DFT (PBEsol) predicts that the Ag-Zn-Al-Sn compound Ag₃Zn₃AlSn [#6] has a mean bond length between the Al site and its 10 nearest neighbours of 2.923 Å.